formula; symmetry; system; method; remark; result
AlN (aluminium nitride); P63mc, hexagonal; B4 structure, shear plane (0001), shear direction [1-100], other stresses relaxed to a constant 2 GPa hydrostatic tension, stress and strain as increments from the hydrostatic state; RPBE; -; τ_true at shear strain γ = 35% 17.8 GPa
CaF2 (calcium difluoride); Fm-3m, cubic; fluorite structure, (001)[100] shear, other stress components relaxed; RPBE; past the first instability in r2SCAN; "τ_true at shear strain γ = 24.5% 5.08 GPa; τ_true at shear strain γ = 28% 5.57 GPa; τ_true at shear strain γ = 31.5% 5.97 GPa; τ_true at shear strain γ = 35% 6.23 GPa; τ_true at shear strain γ = 38.5% 6.35 GPa; τ_true at shear strain γ = 42% 6.37 GPa"
Si (elemental silicon); Fd-3m, cubic; ordered alloy formed by replacing 1 out of every 8 Si atoms with As, electrically neutral P-43m cell of Si7As, shear loading along [11-2] on (111), fully relaxed apart from the imposed shear; RPBE; -; "τ_true at shear strain γ = 21% 3.87 GPa; τ_true at shear strain γ = 24.5% 4.62 GPa; τ_true at shear strain γ = 28% 5.37 GPa; τ_true at shear strain γ = 31.5% 6.01 GPa; τ_true at shear strain γ = 35% 6.34 GPa; τ_true at shear strain γ = 38.5% 6.26 GPa"
TaN (tantalum mononitride); Fm-3m, cubic; sheared along [110] on (001), cell otherwise free to relax; DFT-r2SCAN; in r2SCAN the structure is unstable, or nearly so, even before it's strained; "τ_true at shear strain γ = 16.6% 7.70 GPa; τ_true at shear strain γ = 17.5% 7.81 GPa; τ_true at shear strain γ = 21% 9.59 GPa; τ_true at shear strain γ = 24.5% 12.6 GPa; τ_true at shear strain γ = 28% 16.1 GPa; τ_true at shear strain γ = 31.5% 19.5 GPa"
W (wolfram); Im-3m, cubic; sheared along [1-11] on (110), cell otherwise free to relax; DFT-PBEsol; -; τ_true at shear strain γ = 21% 17.9 GPa
GaAs (gallium(III) arsenide); F-43m, cubic; sheared along [1-10] on (110), cell otherwise free to relax; RPBE; -; "τ_true at shear strain γ = 42% 5.94 GPa; τ_true at shear strain γ = 45.5% 5.74 GPa"
CoSi2 (cobalt disilicide); Fm-3m, cubic; fluorite-type structure, under a constant hydrostatic pressure of 4 GPa, in shear on (001) along [110], other stresses relaxed, stress and strain counted from the hydrostatic state; RPBE; past the first instability in r2SCAN; τ_true at shear strain γ = 42% 22.4 GPa
Ir (iridium); Fm-3m, cubic; (111)[11-2] shear superimposed on a constant hydrostatic tensile stress of 2 GPa, other stress components relaxed, stress and strain relative to the hydrostatic state; DFT-r2SCAN; -; "τ_true at shear strain γ = 1.4% 2.90 GPa; τ_true at shear strain γ = 3.5% 7.07 GPa; τ_true at shear strain γ = 7% 13.1 GPa; τ_true at shear strain γ = 10.5% 17.6 GPa"
Ge; Fd-3m; ordered alloy with Mg on 1 of 16 Ge sites, neutral Ge15Mg cell of symmetry F-43m, in shear on (111) along [11-2], other stresses relaxed; DFT-PBEsol; -; "τ_true at shear strain γ = 21% 3.28 GPa; τ_true at shear strain γ = 22.8% 3.19 GPa; τ_true at shear strain γ = 24.5% 2.88 GPa"
C (carbon); Fd-3m, cubic; sheared along [1-10] on (111), cell otherwise free to relax; DFT-r2SCAN; -; "τ_true at shear strain γ = 1.4% 7.35 GPa; τ_true at shear strain γ = 3.5% 18.3 GPa; τ_true at shear strain γ = 7% 36.1 GPa; τ_true at shear strain γ = 10.5% 53.1 GPa; τ_true at shear strain γ = 14% 68.8 GPa; τ_true at shear strain γ = 17.5% 82.7 GPa"
ZrO2; P42/nmc; tetragonal structure, in shear on (011) along [100], other stresses relaxed; DFT-r2SCAN; -; "τ_true at shear strain γ = 5.2% -0.53 GPa; τ_true at shear strain γ = 7% -2.67 GPa"
SiC; F-43m; in shear on (111) along [1-10], other stresses relaxed; RPBE; -; "τ_true at shear strain γ = 21% 25.4 GPa; τ_true at shear strain γ = 24.5% 27.6 GPa; τ_true at shear strain γ = 28% 29.2 GPa; τ_true at shear strain γ = 31.5% 30.1 GPa; τ_true at shear strain γ = 35% 30.6 GPa; τ_true at shear strain γ = 38.5% 30.1 GPa"